Simulation summary

Ti3CN2 in P-3m1 by PET-OMAD-S (machine-learned potential) -> incompressibility 264 GPa
FeCo3PtNi3 in P-4m2 by EAM (force field) -> incompressibility 179 GPa
dhcp aluminium in P63/mmc by r2SCAN+D3(BJ) -> incompressibility 96 GPa; vs observed: Al (Fm-3m): bulk modulus 75 GPa (pure, soft)
β-brass (CuZn) in Pm-3m by PBEsol -> incompressibility 135 GPa; vs observed: bulk modulus 116.1 GPa (298 K, adiabatic, from single-crystal elastic constants, ultrasonic)
Mg2Zn3O5 in Imm2 by PBEsol -> incompressibility 135 GPa
Ta6CN2 in P312 by PBE -> incompressibility 280 GPa
ordered GaTe0.25Se0.5S0.25 in P3m1 by PBE+D3(BJ) -> incompressibility 30 GPa
HgTlAlTe4 in I-4 by PET-OMAD-S (machine-learned potential) -> incompressibility 27 GPa
zinc-blende cadmium monosulfide in F-43m by PBEsol -> incompressibility 61 GPa; vs observed: CdS (hexagonal, P63mc): bulk modulus 59 GPa (293 K, polycrystal average from single-crystal data)
MgCaCl2Br2 in Cm by PET-OMat-S+D3(BJ) (machine-learned potential) -> incompressibility 18 GPa
Al3P2As in Imm2 by LDA -> incompressibility 85 GPa
ZrGe2N4 in R3m by PET-MAD-S 1.6 (machine-learned potential) -> incompressibility 199 GPa
HfPtS2Se2 in P2/m by PBE+D3(BJ) -> incompressibility 38 GPa
CrMnPt2Cd2 in R3m by PET-OMat-S (machine-learned potential) (remark: not the ground state) -> incompressibility 110 GPa
In3P2As in P3m1 by PBE -> incompressibility 55 GPa
Ba3Sn2TiO9 in P4/mmm by rigid-ion Morse (force field) -> incompressibility 156 GPa
2H-Si0.5Ge0.5 by LDA -> incompressibility 86 GPa
WHfCN in P4/mmm by SevenNet-l3i5 (machine-learned potential) -> incompressibility 273 GPa
HgTe in P63/mmc by PBEsol -> incompressibility 57 GPa; vs observed: HgTe (4-coordinated): bulk modulus 42.3 GPa
K2LaScTe4 in C2/m by MACE-MPA-0+D3(BJ) (machine-learned potential) -> incompressibility 28 GPa
FeCoPdNi in Pmmm by PET-OMat-S (machine-learned potential) -> incompressibility 179 GPa
AlN (aluminium nitride) in F-43m by PET-MAD-S 1.6 (machine-learned potential) -> incompressibility 192 GPa; vs observed: AlN (wurtzite, P63mc): bulk modulus 209.5 GPa (derived from measured elastic constants)
Pb3Si in P3m1 by PBEsol -> incompressibility 34 GPa
In2PSb in C222 by PET-OMat-S (machine-learned potential) -> incompressibility 55 GPa
MnFePtPd5 in Pmmm by MACE-MPA-0 (machine-learned potential) -> incompressibility 169 GPa
ordered V3Al0.5In0.5 in Pm-3 by SevenNet-l3i5 (machine-learned potential) -> incompressibility 140 GPa
PtAuCd2Ge2 in R-3m by SevenNet-l3i5 (machine-learned potential) -> incompressibility 54 GPa
ZrW in Cmmm by PBEsol -> incompressibility 180 GPa
Li2GeMoS6 in R-3 by PET-MAD-S 1.6 (machine-learned potential) -> incompressibility 58 GPa
Ru3Rh in P-6m2 by PBE -> incompressibility 296 GPa
Ta2V2TiC5 in I4/mmm by SevenNet-l3i5 (machine-learned potential) -> incompressibility 309 GPa
Rb2P3 in Fmmm, lattice fixed to that of Rb2As3 by PBE -> incompressibility 7 GPa